Computed values

- Sn2ZrTiO6 (Amm2): SCAN (remark: doubtful: it includes the strain energy of another functional's geometry) formation energy from the elements -2.58 eV per atom
- VW3Ge4Si4 (Imm2), at 7.5 GPa: SevenNet-0 (machine-learned potential) volume 13.8 Å^3/atom